Calculated properties

We ran rev-vdW-DF2 on the reaction Ru(acac)3* → Ru(CH3C(O)CHC(CH2)O)(acac)2* + H* on Ru(0001) precovered with 7.5 H per nm² (1.59 nm² cell, acac: acetylacetonate) and found that its d<sub>TS</sub>(C-H), breaking bond is 1.43 Å, its imaginary frequency of the transition state (magnitude, rigid slab) is 757 cm^-1, its total net Bader charge of the adsorbed species in the TS geometry is -1.08 e and its zero-point energy correction to the forward activation energy is -0.14 eV. We ran transition-state theory on r2SCAN+rVV10 on the reaction RuCp2 → C10H9Ru* + H* (by C-H scission, with the H going to the surface's N; RuCp2 = bis(cyclopentadienyl)ruthenium) at a full inhibitor layer of bis(dimethylamino)dimethylsilane (bound by SiMe2(NMe2)2 → SiC4H12N* + C2H6N*; 1.1 per nm²), less one molecule per cell, on clean TiN(100) surface (10 Pa gas pressure, 1.78 nm² cell) (remark: not checked against measurements; the product can fall back, so it assumes a further step that takes 1 s; with estimated vibrations) and found that its log10 of the net rate per site in s⁻¹ at 150 °C, ignoring competing reactions is -8.9, its log10 of the net rate per site in s⁻¹ at 250 °C, ignoring competing reactions is -9.5 and its log10 of the net rate per site in s⁻¹ at 350 °C, ignoring competing reactions is -9.9.